Simulation summary

Crystal & Space group & System & Functional & Remark & Result & measured \\
\hline
Hf4Sn2SiGeO16 & P-4m2 & -1% uniaxial strain along [100] & PET-OMAD-S (machine-learned potential) & doubtful: the cells may differ in a second way, such as a distortion that only some of them made, so their differences needn't come from the stated change & mean atomic volume 12.0 Å³ per atom & - \\
γ-HMnO2 & P21/c & at 4 GPa & PBEsol & - & orientationally averaged effective hole mass (harmonic average) 1.338 m0; maximum spin magnetic moment on a single atom 3.412 μB & - \\
lithium sodium copper selenide (LiNa$_2$CuSe$_2$) & P-6m2 & - & PBEsol & - & lowest optical phonon frequency at Γ (imaginary shown as negative) 62.48 1/cm & - \\
titanium tantalum niobium oxide (TiTa$_2$NbO$_8$) & Cmmm & - & PET-OMat-S (machine-learned potential) & - & compression modulus 206 GPa & - \\
copper zinc sulfide (CuZnS$_2$) & C2/m & - & PW91 & - & lowest optical phonon frequency at Γ (imaginary shown as negative) 65.54 1/cm & - \\
tungsten rhenium oxide (WReO$_6$) & P4/mmm & - & PET-OMAD-S (machine-learned potential) & - & polycrystalline shear modulus in the Voigt-Reuss-Hill approximation 127.6 GPa; modulus of elasticity (Hill average) 325.5 GPa; C11 633.1 GPa; C12 47.09 GPa; C13 46.44 GPa; C33 628.4 GPa & - \\
barium zirconium titanium oxide (Ba$_3$ZrTi$_2$O$_9$) & Pmm2 & under uniaxial strain of -1% in the [001] direction & r2SCAN & - & total energy per atom referenced to zero strain 0.824 meV per atom; uniaxial stress (+ tensile, − compressive) -1.683 GPa & - \\
yttrium scandium oxide (YScO$_3$) & R3c & - & PBEsol & doubtful & formation energy -3.62 eV/atom & - \\
zinc-blende SiGe & F-43m & - & PBEsol & - & mean atomic volume 21.2 Å³ per atom & - \\
intermetallic MoAg & Cmmm & (001) in-plane biaxial strain of +1.6% & PET-OMat-S (machine-learned potential) & - & mean atomic volume 16.6 Å³ per atom & - \\
indium selenide (InSe) & I4/mcm & - & r2SCAN & - & formation energy -0.56 eV/atom & InSe (phase not stated): formation enthalpy -118 kJ/mol (298.15 K) \\
HfSi$_3$C$_2$Ge$_2$ & P3m1 & at 8 gigapascals & MACE-MPA-0 (machine-learned potential) & - & mean atomic volume 14.2 Å³ per atom & - \\